Task: estimate the BEEF-vdW result for La_Y (next to 10 Ga and 3 Ni) in Y2RuNiGa4 (space group #38) (sublattice concentration 1/8) (remark: doubtful: it includes the strain energy of another functional's geometry).
Answer: ΔE_sub 0.3 eV

Task: estimate the DFT-LDA result for In substituting for Ga in ZnGa2SiAs4 (space group I-42m) (1 in 10) (remark: doubtful: it includes the strain energy of another functional's geometry).
Answer: ΔE_sub 0.4 eV

Task: estimate the DFT (r2SCAN) result for N_S (site 2 of 3) in Sc5GeS5 (space group #12) (sublattice concentration 1/20).
Answer: ΔE_sub 1.5 eV

Q: What does PET-OMAD-S (machine-learned potential) give for P_C in Sc8C3Se3O (space group #166) (sublattice concentration 1/6)?
A: The ΔE_sub is -1.1 eV.

Q: What does MACE-MPA-0+D3(BJ) (machine-learned potential) give for Zr_Ag in chalcopyrite AgGaTe2 (sublattice concentration 1/8)?
A: The ΔE_sub is 0.4 eV.

Task: estimate the optPBE-vdW result for Sb_In in Pd3In (space group #221) (sublattice concentration 1/8).
Answer: ΔE_sub 0.0 eV

Q: What does PET-OMat-S (machine-learned potential) give for Pd_Pt in MnCo3PtNi3 (space group #25) (sublattice concentration 1/4)?
A: The ΔE_sub is 0.4 eV.

Task: estimate the DFT (PBEsol) result for Cd_Zn in BaSr2Zn (space group #12) (sublattice concentration 1/8).
Answer: ΔE_sub -0.3 eV

Q: What does hybrid DFT (HSE06) give for Mg substituting for Ge in ZnGeO3 (space group Pnma) (1 in 8) (remark: doubtful: it includes the strain energy of another functional's geometry)?
A: The ΔE_sub is 2.7 eV.

Q: What does vdW-DF-cx give for Y_Ba in Ba2LaTaO6 (space group #148) (sublattice concentration 1/8) (remark: doubtful: it includes the strain energy of another functional's geometry)?
A: The ΔE_sub is 1.3 eV.

Task: estimate the PET-MAD-S 1.6 (machine-learned potential) result for Hg_Ag in Mg4PdAg2 (space group #166) (sublattice concentration 1/8).
Answer: ΔE_sub -0.1 eV

Q: What does r²SCAN+D3(BJ) give for Ga_Cu in Sr2CuO3 (space group #71) (sublattice concentration 1/5)?
A: The ΔE_sub is -1.2 eV.

Task: estimate the DFT (PBEsol) result for Si substituting for C (site 2 of 6) in Al4Hf2ZrC6 (space group R3m) (1 in 24) (remark: doubtful).
Answer: ΔE_sub 3.1 eV

Q: What does PET-OMat-S (machine-learned potential) give for In_Sc in ScZrS (space group #129) (sublattice concentration 1/8)?
A: The ΔE_sub is 2.3 eV.

Q: What does hybrid DFT (HSE06) give for Sb_Se in Nb3WSeTe7 (space group #8) (sublattice concentration 1/4) (remark: doubtful: it includes the strain energy of another functional's geometry)?
A: The ΔE_sub is 1.3 eV.

Task: estimate the hybrid DFT (HSE06) result for Se_Sb in K2Pb2AsSb (space group #156) (sublattice concentration 1/4) (remark: doubtful: it includes the strain energy of another functional's geometry).
Answer: ΔE_sub -0.5 eV

Task: estimate the PET-OMat-S (machine-learned potential) result for Pb_Y in YAlN2 (space group #33) (sublattice concentration 1/8).
Answer: ΔE_sub 4.9 eV

Q: What does DFT (r2SCAN) give for Mo substituting for Ta (site 1 of 2) in TiTa2NbC4 (space group P4mm) (1 in 8) (remark: doubtful)?
A: The ΔE_sub is 1.6 eV.

Task: estimate the hybrid DFT (HSE06) result for Mn_In in wolframite-type InVO4 (sublattice concentration 1/4) (remark: doubtful: two programs disagree under PBEsol).
Answer: ΔE_sub -0.1 eV

Task: estimate the PET-OMAD-S (machine-learned potential) result for Ag_Hg in Ca2HgSn (space group #225) (sublattice concentration 1/8).
Answer: ΔE_sub 0.6 eV

Task: estimate the MS-PBEl result for O_N (site 2 of 3) in Ti2W3N5 (space group #187) (sublattice concentration 1/20) (remark: doubtful: it includes the strain energy of another functional's geometry).
Answer: ΔE_sub -0.4 eV

Task: estimate the hybrid DFT (HSE06) result for Ag_Zn (next to 1 W, 5 Zn and 8 Zr) in Zr4WZn3 (space group #123) (sublattice concentration 1/12).
Answer: ΔE_sub 0.8 eV

Q: What does OFR2 give for Sc_Zr in Ti2ZrMoC4 (space group #160) (sublattice concentration 1/4)?
A: The ΔE_sub is 0.2 eV.

Task: estimate the hybrid DFT (HSE06) result for Sc_Bi in anti-ThCr2Si2-type La2BiO2 (sublattice concentration 1/5).
Answer: ΔE_sub 2.1 eV

Task: estimate the r²SCAN+D3(BJ)-ATM result for Cd_Ag in AuAgF6 (space group #149) (sublattice concentration 1/6).
Answer: ΔE_sub -2.6 eV

Task: estimate the DFT-LDA result for Cl substituting for O in PtCoO2 (space group R-3m) (1 in 14) (remark: doubtful: it includes the strain energy of another functional's geometry).
Answer: ΔE_sub 3.9 eV

Q: What does DFT (PBEsol) give for Mn_Cu in stannite Cu2ZnSnSe4 (sublattice concentration 1/8)?
A: The ΔE_sub is 0.3 eV.

Task: estimate the TM result for Ge_Al (14-fold site) in Fe4Al3Si (space group #123) (sublattice concentration 1/12) (remark: doubtful: it includes the strain energy of another functional's geometry).
Answer: ΔE_sub 0.1 eV

Task: estimate the DFT-LDA result for Mn_Sb in LaYSbTe (space group #160) (sublattice concentration 1/7) (remark: doubtful: it includes the strain energy of another functional's geometry).
Answer: ΔE_sub 4.8 eV

Q: What does SevenNet-l3i5 (machine-learned potential) give for C_S in hawleyite (CdS) (sublattice concentration 1/16)?
A: The ΔE_sub is 5.3 eV.

Task: estimate the r²SCAN+rVV10 result for Pt_Ti (12-fold site) in Ti5Te4 (space group #87) (sublattice concentration 1/15).
Answer: ΔE_sub 0.0 eV

Task: estimate the hybrid DFT (HSE06) result for S_P (site 1 of 5) in Al3B5P5As3 (space group #156) (sublattice concentration 1/15) (remark: doubtful: the cells may differ in a second way, such as a distortion that only some of them made, so their differences needn't come from the stated change).
Answer: ΔE_sub 1.4 eV